DFT results

* wurtzite GaN [P63mc], N on Ga's site, charge -1, spin 1/2, about Cs symmetry, nucleus: Ga with 4 N at 1.92 to 1.99 Å, 2.75 Å from the atom with the most spin, mean of 2 alike: PBEsol on HSE06 geometries ⁶⁹Ga quadrupole coupling constant 15.2 MHz, Voronoi atomic spin population ρ 0.027 electrons